Simulation summary

| crystal | symmetry | system | functional | result |
|---|---|---|---|---|
| Li2TaAsO6 | R-3 | - | LAK | calculated band gap 3.54 eV |
| cubic ScFe2 | Fd-3m | - | r2SCAN | DOS within ~0.2 eV of E_F 0.476 states/eV per atom; spin polarization near the Fermi level 38.30 %; maximum local spin moment 2.184 μ_B |
| HfTi3O8 | Pm | -2% biaxial strain in the (001) plane | HSEsol | calculated band gap 4.77 eV |
| tetragonal IrPtCoAl3 | P4mm | +1.6% axial strain in the [100] direction | PBEsol | volume per atom 13.1 Å³/atom |